Simulation summary

LiInSb [P-3m1] by DFT (PBEsol) (remark: without LO-TO splitting) → highest Γ-point phonon frequency 306 cm^-1
Be2Cd3STe4 [R3m] by HSE06 hybrid DFT (remark: without LO-TO splitting) → highest Γ-point phonon frequency 522 cm^-1
Cd3Pb2STe4 [R3m] by DFT (PBEsol) (remark: without LO-TO splitting) → highest Γ-point phonon frequency 177 cm^-1
SrNi2Si2N [I4/mmm], +2% uniaxial strain along [100] by HSE06 hybrid DFT (remark: without LO-TO splitting) → highest Γ-point phonon frequency 951 cm^-1
WAlO4 [Cmmm], under uniaxial strain of -4.5% in the [001] direction, other dimensions fixed by PET-OMat-S (machine-learned potential) (remark: doubtful: it relaxed to a cell whose proportions differ from the given one's by over 8%; without LO-TO splitting) → highest Γ-point phonon frequency 872 cm^-1
ordered Zn1.5Cd0.5GaPN4 [P1] by DFT (PBEsol) (remark: without LO-TO splitting) → highest Γ-point phonon frequency 930 cm^-1
Sr2CaSbBr2Cl [P4/mmm] by rev-vdW-DF2 (remark: without LO-TO splitting) → highest Γ-point phonon frequency 189 cm^-1
BeMgZn2S4 [P-42m], (100) plane strained biaxially by -1.5% by r2SCAN meta-GGA (remark: without LO-TO splitting) → highest Γ-point phonon frequency 497 cm^-1